Simulation summary

crystal & symmetry & system & functional & D(E) averaged from about 0.4 eV below to about 0.4 eV above EF [states/eV per atom] \\
\hline
Mo4O2Se3Te3 & Pm & - & DFT (PBE) & 0.359 \\
MoN & P63/mmc & tin atom occupying a molybdenum lattice site (site 2 of 2), dopant: Sn, 25% & DFT (PBE) & 0.304 \\